CuGa2Se3I in Cm; hybrid DFT (HSE06); theoretical smallest valence-to-conduction band separation at the same k-point 1.62 eV; theoretical band-gap energy (incl. SOC) 1.57 eV; theoretical lowest direct energy gap with spin–orbit effects 1.57 eV
TaFe₃ in Fm3̄m; DFT (r2SCAN); volume-normalised absorption cross-section of a small spherical particle in water over 400–700 nm 13 μm²/μm³; volume-normalised absorption cross-section of a small spherical particle in water over 700–1350 nm 5.7 μm²/μm³
RbSc2Cl6 in C2/m; r2SCAN+rVV10; formation energy from the elements -2.42 eV/atom
CuMn2(AsO4)2 in P-1; r2SCAN+U; largest sphere-integrated spin magnetic moment 4.15 μB